| compound | space group | system | method | remark | anisotropic ¹⁸³W hyperfine coupling constant b (A∥ = a + 2b) [MHz] |
|---|---|---|---|---|---|
| monoclinic HfO2 | P21/c | W on Hf's site next to interstitial H, charge -1, spin 1, about C1 symmetry, nucleus: W with 1 H at 1.64 Å and 7 O at 2.01 to 2.67 Å, part of the defect and with the most spin | DD-PBE0 on HSE06 geometries | transition-metal guests' couplings missed their lab check; the orbital term is left out, and may be large; the isotropic part lacks core polarization | 12.3 |
| InGaZnO4 | P2/m | W on In's site next to Zn on Ga's site, Ga and Zn ordered in rows, charge +1, spin 1/2, on the In site with 6 O at a mean 2.19 Å, about C1 symmetry, nucleus: W with 6 O at 1.87 to 2.07 Å, part of the defect and with the most spin | r²SCAN on HSE06 geometries | transition-metal guests' couplings missed their lab check; the orbital term is left out, and may be large; the isotropic part lacks core polarization; in a test radical the isotropic part was over 25% off the all-electron value | -28.9 |